DFT results

Task: estimate the r2SCAN meta-GGA result for Ni3 Sb1(001) [Pmmn, No. 59] (NiSb-terminated, with 2 Ni beneath).
Answer: direction-averaged surface stress (tensile positive) 3.7 N/m